Computed values

Formula  System  Functional  Remark  Result
gaseous SiH2Br  name: bromosilyl radical  CCSD(T)//ωB97X-D3(BJ)  not checked against measurements  vertical IE 8.66 eV; vertical electron affinity (VEA) 1.27 eV; adiabatic electron affinity (EA_a) 2.01 eV; VDE of the anion 2.66 eV
gaseous RhMe(CO)  name: carbonyl(methyl)rhodium  B2GP-PLYP-D3(BJ)//ωB97X-D3(BJ)  not checked against measurements  vertical IE 8.07 eV; IP_ad 8.03 eV; vertical electron affinity (VEA) 0.37 eV; adiabatic electron affinity (EA_a) 1.44 eV; VDE of the anion 2.43 eV